First-principles data

r2SCAN+U run on NiSe3O9 (Cc) finished: zz component of the Ni electric-field-gradient tensor in its principal axis system = 2.93 ×10²¹ V/m², nickel electric field gradient (EFG) asymmetry parameter = 0.12, Ni NQCC (absolute value) = 11.5 MHz, highest-frequency Ni NQR line = 5.75 MHz
r²SCAN run on tetragonal CeMgSn2 (No. 121) finished: zz component of the Mg electric-field-gradient tensor in its principal axis system = 0.86 ×10²¹ V/m², magnesium electric field gradient (EFG) asymmetry parameter = 0.13, Mg NQCC (absolute value) = 4.15 MHz, highest-frequency Mg NQR line = 1.24 MHz